Simulation summary

Calculations on ordered AgBr$_{0.25}$Cl$_{0.25}$I$_{0.5}$ (space group I4mm) with PBEsol+D3(BJ) (remark: doubtful: it includes the strain energy of another functional's geometry) yield a ΔE$_{mix}$ vs. P4mm Ag$_2$ClI and P4mm Ag$_2$BrI of 3.257 meV per atom.